DFT results

Y<sub>3</sub>PtCd<sub>2</sub> (P-3m1) / PBEsol / formation energy from the elements -0.63 eV/atom
Sr<sub>2</sub>Bi<sub>2</sub>O<sub>7</sub> (Imma) / PBEsol / formation energy from the elements -1.81 eV/atom
Cs2Rb2TeSe (Imma) / MACE-MPA-0 (machine-learned potential) / average volume per atom 51.1 A^3/atom
C<sub>2</sub>H<sub>6</sub>N<sub>10</sub>S<sub>2</sub> (P-1), under 6 GPa / rVV10 (remark: without LO-TO splitting) / highest Γ-point phonon frequency 3063 cm^-1
K<sub>2</sub>GeI<sub>4</sub> (I4/mmm) / r2SCAN / Debye characteristic temperature from elastic data 129.1 K
NiCuAl (Imma), under 4.5 GPa / PBEsol / near-Fermi-level density of states (DOS, window half-width ≈ 0.2 eV) 0.485 states/eV per atom
ordered TiP<sub>0.5</sub>Sb<sub>0.5</sub> (P6<sub>3</sub>/mmc), [11-20] axis strained uniaxially by +1% / HSE06 / average volume per atom 17.7 A^3/atom
Fr<sub>2</sub>KI<sub>3</sub> (P-3m1), ordering with P3m1 symmetry, 17% of pairs unlike / CAM-B3LYP / computed E<sub>gap</sub> 7.03 eV
NaAg<sub>3</sub>HfS<sub>4</sub> (Ima2) / PET-MAD-S 1.6 (machine-learned potential) / polycrystalline shear wave velocity 1.548 km/s / Debye characteristic temperature from elastic data 177.9 K
ZrNi<sub>5</sub>As (P4/mmm) / SevenNet-0 (machine-learned potential) / formation energy from the elements -0.35 eV/atom
RhBiSe (P2<sub>1</sub>3), biaxially strained by +3% in the (111) plane / LDA (remark: doubtful: the gap is so narrow that the bands may be crossed or inverted) / computed E<sub>g</sub>^dir 0.601 eV
Ti<sub>2</sub>CrRu (Fm-3m) / SevenNet-l3i5 (machine-learned potential) / compression modulus 190 GPa
SrY<sub>2</sub>S<sub>3</sub> (P-3m1), ordering with P-3m1 symmetry, 17% of pairs unlike / HSE06 / near-Fermi-level density of states (DOS, window half-width ≈ 0.4 eV) 0.277 states/eV per atom
GdPdSn (P-62m), using the GdPdAl cell parameters / MACE-MPA-0 (machine-learned potential) / G<sub>VRH</sub> 44.57 GPa / Hill Young's modulus E<sub>H</sub> 120.2 GPa / elastic tensor component C<sub>11</sub> 186.4 GPa / elastic tensor component C<sub>12</sub> 96.95 GPa / elastic tensor component C<sub>13</sub> 114.6 GPa / elastic tensor component C<sub>33</sub> 162.2 GPa
ScPb (Pnma) / PBEsol / formation energy from the elements -0.38 eV/atom
YHfPt<sub>2</sub> (P4/mmm) / rev-vdW-DF2 (remark: doubtful) / near-Fermi-level density of states (DOS, window half-width ≈ 0.2 eV) 0.774 states/eV per atom
C4H12Br4CuN2 (C2/c), at 3 GPa / rVV10 (remark: without LO-TO splitting) / highest Γ-point phonon frequency 3140 cm^-1
HfSnPtSe<sub>6</sub> (P3m1) / vdW-DF3-opt2 / average volume per atom 24.1 A^3/atom
HfIr<sub>5</sub>Sn<sub>4</sub> (P4/mmm), using the HfIr<sub>5</sub>Al<sub>4</sub> cell parameters / vdW-DF-C09 / computed E<sub>gap</sub> 0.00 eV
C4H10N2O2 (Pnma), +1.6% biaxial strain in the (100) plane, other dimensions held / PBEsol+D3 / harmonic mean of the directional hole effective masses 3.362 m_0
BaSrAgBi (F-43m) / LDA (remark: without LO-TO splitting) / highest Γ-point phonon frequency 102 cm^-1
LaCoPtSi<sub>2</sub> (P4/nmm) / PBEsol+SOC / computed E<sub>gap</sub> 0.00 eV
Li<sub>14</sub>MnCuO<sub>9</sub> (P3) / r2SCAN / a 5.746 Å / unit-cell edge length c 7.937 Å / crystal density 2.631 g/cm^3 / mean NN distance 1.898 Å / shortest Li nearest-neighbour distance 1.860 Å / distance from lithium to the furthest atom in its first coordination sphere 2.505 Å
MgV<sub>2</sub>ZrO<sub>6</sub> (R3), AFM, alternating (10-10) planes / r2SCAN / net magnetic moment μ 0.00 μ_B/atom